optB88-vdW//r2SCAN+rVV10 gives the reaction MoCl5 → MoCl5* (between the inhibitors) at a full inhibitor layer of benzenethiol (bound by PhSH → C6H5S* + ½ H2; 2.8 per nm²) on bare (100) face of TiN (A = 1.78 nm² per cell) (remark: not checked against measurements; the inhibitors move aside, over an unknown barrier) a reaction energy (from the separated reactants to the adsorbed products) of -2.59 eV.
optB88-vdW//r2SCAN+rVV10 gives an inhibitor layer of acetic acid (bound by AcOH → C2H3O2* + ½ H2) on clean distorted cubic-phase TaN(100) (A = 1.54 nm² per cell) (remark: r2SCAN+rVV10 missed its lab check on layers' densities and losses; its electronic state is in doubt; r2SCAN+rVV10's magnetism here may be an artefact) a reaction energy per added molecule (from 0 to 0.6 per nm²) of -3.13 eV.
ωB97M-V//r2SCAN+rVV10 predicts that the reaction N-H* + Ni(dmap)2 → N-Ni(dmap)* + Hdmap (Ni(dmap)2 = bis(1-dimethylamino-2-propoxo)nickel) on a-Si₃N₄ with 4.3 NH₂/nm² and 4.3 NH/nm² (A = 2.33 nm² per cell) (remark: r2SCAN+rVV10 missed its lab check on barriers; a structure isn't fully relaxed; its edge-sharing tetrahedra may be unusually reactive; its electronic state is in doubt; one patch of a glass that a learned potential made; the slab has a lower form) has a transition-state energy (relative to the separated reactants) of -0.22 eV.
rev-vdW-DF2//r2SCAN+rVV10 predicts that a full inhibitor layer of butanethiol (bound by BuSH → C4H9S* + ½ H2) on clean tungsten (110) surface (lateral cell area 1.48 nm², 6.1 molecules per square nanometre) (remark: r2SCAN+rVV10 missed its lab check on layers' densities and losses) has a mean reaction energy per molecule of -2.36 eV.
transition-state theory on optB88-vdW//r2SCAN+rVV10 predicts that the reaction O-[C10H23Si]* + HfCp(NMe2)3 → O-Hf(C5H5)(NMe2)2* + [C10H23Si]NMe2 (HfCp(NMe2)3 = (cyclopentadienyl)tris(dimethylamido)hafnium) at a full inhibitor layer of (dimethylamino)dimethyl(octyl)silane (bound by SiMe2(nOct)(NMe2) + H* → SiC10H23* + C2H7N; 2.8 per nm²), less one molecule per cell, on amorphous SiO₂ surface with an OH density of 4.1 nm⁻² (A = 1.45 nm², P = 10 Pa) (remark: not checked against measurements; one patch of a glass that a learned potential made; the reference layer relaxed to a lower form; the slab has a lower form; with estimated vibrations) has a log10 of the rate constant of the reaction from the adsorbed state in s⁻¹ (250 °C) of -19.1.
transition-state theory on rev-vdW-DF2//r2SCAN+rVV10 predicts that the reaction Ru(EtCp)2 → C14H17Ru* + H* (by C-H scission; Ru(EtCp)2 = bis(ethylcyclopentadienyl)ruthenium) at a full inhibitor layer of 1,2,4-triazole (bound by triazole → C2H2N3* + ½ H2; 5.4 per nm²), less one molecule per cell, on clean copper (111) surface (A = 1.48 nm², P = 10 Pa) (remark: not checked against measurements; an unconfirmed saddle; assumes that the H is carried off; the inhibitors move aside, over an unknown barrier; with estimated vibrations) has a log10 of the net rate per site in s⁻¹, ignoring competing reactions (150 °C) of -18.6, a log10 of the net rate per site in s⁻¹, ignoring competing reactions (250 °C) of -15.2 and a log10 of the net rate per site in s⁻¹, ignoring competing reactions (350 °C) of -12.8.
transition-state theory on r2SCAN+rVV10 gives (1-ethyl-1,4-cyclohexadiene)(ethylbenzene)ruthenium adsorbed on amorphous Al2O3 with 7.2 F per nm² (1.11 nm² cell) (remark: not checked against measurements; one patch of a glass that a learned potential made; the slab has a lower form) a Arrhenius activation energy of molecular desorption (250 °C) of 1.34 eV, a log10 of the prefactor of molecular desorption in s⁻¹ (250 °C) of 18.9, a log10 of the rate constant of molecular desorption in s⁻¹ (150 °C) of 3.0, a log10 of the rate constant of molecular desorption in s⁻¹ (250 °C) of 6.0, a log10 of the rate constant of molecular desorption in s⁻¹ (350 °C) of 8.1 and a log10 of the rate constant of molecular desorption in s⁻¹ (450 °C) of 9.6.
r2SCAN+rVV10 predicts that MoO2Cl2 adsorbed on a full inhibitor layer of aniline (bound by aniline → C6H6N* + ½ H2; 3.4 per nm²) on pristine W-terminated WC(0001) surface (A = 0.88 nm² per cell) (remark: the layer has a lower form) has a shortest distance from the molecule's Cl to an inhibitor's H of 2.58 Å, a shortest distance from the molecule's O to an inhibitor's H of 1.78 Å, a shortest distance from the molecule's Mo to an inhibitor's N of 2.50 Å, a height of the precursor's Mo above the undisturbed layer's top heavy atom of 1.0 Å and a net Bader charge of the adsorbed molecule of -0.59 e.
r2SCAN+rVV10 predicts that the reaction Ru(tmm)(CO)3 → Ru(tmm)(CO)2* + CO (Ru(tmm)(CO)3 = tricarbonyl(trimethylenemethane)ruthenium) at a full inhibitor layer of aniline (bound by aniline → C6H6N* + H*; 1.7 per nm²) on unpassivated a-HfO₂ slab without adsorbates (A = 1.19 nm² per cell) (remark: not checked against measurements; one patch of a glass that a learned potential made) has a reaction energy (from the separated reactants to the adsorbed products) of 0.54 eV and a reaction energy (from the separated reactants to the separated products) of 0.66 eV.
rev-vdW-DF2//r2SCAN+rVV10 predicts that MoCl5 adsorbed on a full inhibitor layer of (dimethylamino)trimethylsilane (bound by SiMe3(NMe2) + H* → SiC3H9* + C2H7N; 2.3 per nm²) on hydroxylated rutile SnO2(110), with 4.7 terminal OH and 4.7 bridging OH per nm² (1.29 nm² cell) (remark: not checked against measurements; sensitive to the slab's thickness) has a molecular adsorption energy (negative if bound) of -0.34 eV.
transition-state theory on HSE06-D3(BJ)//r2SCAN+rVV10 predicts that (cyclopentadienyl)tris(dimethylamido)hafnium adsorbed on Si(100)-(2×1), with one Cl on each dimer atom (1.18 nm² cell, gas at 10 Pa) (remark: not checked against measurements; an electron probably moves on adsorption) has a log10 of the equilibrium fractional coverage by the intact molecule, ignoring reactions (250 °C) of -9.4.
transition-state theory on rev-vdW-DF2//r2SCAN+rVV10 gives the reaction Ru(dmbd)(CO)2* + H2 → Ru(dmbd)(CO)(H2)* + CO on hydroxylated monoclinic ZrO2(-111), with 4.5 bridging OH per nm², carrying the product of Ru(dmbd)(CO)3 → Ru(dmbd)(CO)2* + CO (A = 1.33 nm², P = 10 Pa) (remark: not checked against measurements) a log10 of the net rate per site in s⁻¹, ignoring competing reactions (150 °C) of -15.9, a log10 of the net rate per site in s⁻¹, ignoring competing reactions (250 °C) of -12.2, a log10 of the net rate per site in s⁻¹, ignoring competing reactions (350 °C) of -9.6 and a log10 of the net rate per site in s⁻¹, ignoring competing reactions (450 °C) of -7.7.
transition-state theory on HSE06-D3(BJ)//r2SCAN+rVV10 gives the reaction C2H5O* + H2O → EtOH + OH* at a full inhibitor layer of ethanol (bound by EtOH + OH* → C2H5O* + H2O; 5.6 per nm²) on Cu₂O(100) with bridging OH at an areal density of 5.6/nm², standing in for copper's native oxide (A = 1.43 nm², P = 10 Pa) (remark: r2SCAN+rVV10 missed its lab check on layers' densities and losses) a log10 of the net rate per site in s⁻¹, ignoring competing reactions (150 °C) of -7.8, a log10 of the net rate per site in s⁻¹, ignoring competing reactions (250 °C) of -6.1, a log10 of the net rate per site in s⁻¹, ignoring competing reactions (350 °C) of -4.9 and a log10 of the net rate per site in s⁻¹, ignoring competing reactions (450 °C) of -4.1.
optB88-vdW//r2SCAN+rVV10 predicts that the reaction C2H5O* + H2 → EtOH + H* at a full inhibitor layer of ethanol (bound by EtOH → C2H5O* + ½ H2; 5.4 per nm²) on bare Co(0001) (1.47 nm² cell) (remark: r2SCAN+rVV10 missed its lab check on layers' densities and losses; a bond of the adsorbed molecule is much longer than in the gas) has an activation barrier (from the adsorbed state) of 0.55 eV.
optB88-vdW//r2SCAN+rVV10 gives H2 adsorbed on amorphous Ta2O5 with 4.7 OH per nm², carrying the product of O-H* + MoO2Br2 → O-MoO2Br* + HBr (1.27 nm² cell) (remark: not checked against measurements; one patch of a glass that a learned potential made; the precursor's own reaction is doubtful; the reference surface relaxed to a lower form; the slab has a lower form) a molecular adsorption energy (negative if bound) of -0.14 eV.
rev-vdW-DF2//r2SCAN+rVV10 gives the reaction MoCl5 → MoCl4* + Cl* on clean CoSi₂(111) terminated by a Si-Co-Si trilayer (A = 1.10 nm² per cell) (remark: r2SCAN+rVV10 missed its lab check on barriers) a transition-state energy (relative to the separated reactants) of -2.37 eV.
transition-state theory on rev-vdW-DF2//r2SCAN+rVV10 predicts that MoCl5 adsorbed on a full inhibitor layer of aniline (bound by aniline → aniline*; 1.3 per nm²) on clean iridium (111) surface (A = 1.59 nm² per cell) (remark: not checked against measurements; with estimated vibrations) has a Arrhenius activation energy of molecular desorption (400 °C) of 3.64 eV, a log10 of the rate constant of molecular desorption in s⁻¹ (250 °C) of -16.0, a log10 of the rate constant of molecular desorption in s⁻¹ (400 °C) of -8.2 and a log10 of the rate constant of molecular desorption in s⁻¹ (550 °C) of -3.2.
transition-state theory on r2SCAN+rVV10 gives the reaction O-H* + MoO2Cl2 → O-MoO2Cl* + HCl at a full inhibitor layer of trimethoxy(propyl)silane (bound by Si(nPr)(OMe)3 + H* → SiC5H13O2* + CH4O; 2.0 per nm²) on amorphous WO₃ slab with a surface OH density of 4.1 per nm², modeling the native oxide on tungsten (A = 1.46 nm², P = 10 Pa) (remark: not checked against measurements; a product has no bond to the surface, and might desorb; a surface atom is drawn up, over an unknown barrier; from a constrained structure, not a true saddle; one patch of a glass that a learned potential made; with estimated vibrations) a log10 of the reverse rate constant in s⁻¹ (400 °C) of 11.2.
rev-vdW-DF2//r2SCAN+rVV10 gives the reaction C3H8N* + H2 → NMe3 + H* at a full inhibitor layer of trimethylamine (bound by NMe3 → C3H8N* + ½ H2; 3.3 per nm²) on clean molybdenum (110) surface (A = 1.54 nm² per cell) (remark: r2SCAN+rVV10 missed its lab check on layers' densities and losses) a reaction energy (from the separated reactants to the adsorbed products) of -0.64 eV, a reaction energy (from the separated reactants to the separated products) of 0.05 eV and a desorption energy of the gaseous product of 0.69 eV.
transition-state theory on r2SCAN+rVV10 predicts that the reaction RuEt(CO)2* + H2 → RuH(CO)2* + C2H6 on wurtzite CoO(0001) with 5.7 bridging OH per nm² (a model of cobalt's native oxide), carrying the product of O-H* + RuCpEt(CO)2 → O-RuEt(CO)2* + CpH (1.40 nm² cell, gas at 10 Pa) (remark: not checked against measurements; a higher saddle may lie on the way) has a Arrhenius activation energy of the reaction from the adsorbed state (250 °C) of 0.79 eV, a log10 of the prefactor of the reaction from the adsorbed state in s⁻¹ (250 °C) of 10.6, a log10 of the rate constant of the reaction from the adsorbed state in s⁻¹ (250 °C) of 3.0, a log10 of the reverse rate constant in s⁻¹ (250 °C) of -3.5 and a log10 of the reaction probability per collision (250 °C) of -9.9.
r2SCAN+rVV10 predicts that the reaction SiMe3(NMe2) → C5H14NSi* + H* (by C-H scission; SiMe3(NMe2) = (dimethylamino)trimethylsilane) on bare Ta(110) (1.23 nm² cell) has a Bader charge of the reacting Ta atom at the transition state of 0.05 e, a Bader charge of the reacting C atom at the transition state of -1.02 e and a Bader charge of the reacting H atom at the transition state of -0.20 e.
r2SCAN+rVV10 gives the reaction O-H* + Mo(C6H6)2 → O-Mo(C6H6)(C6H6·H)* on amorphous TiO2 with 4.1 OH per nm² (1.46 nm² cell) (remark: this method missed its lab check on barriers; a lower path may exist; a structure isn't fully relaxed; one patch of a glass that a learned potential made; the path was followed in a higher electronic state) a transition-state energy (relative to the separated reactants) of 0.32 eV.